the tungsten film growth reaction WCl6(g) + 3 CH3CH2OH(g) → W(s) + 3 CH3CHO(g) + 6 HCl(g) was studied in ωB97M-V with measured sublimation enthalpies (remark: this method missed its lab check), where its enthalpy of reaction at 298 K equals 1.75 eV.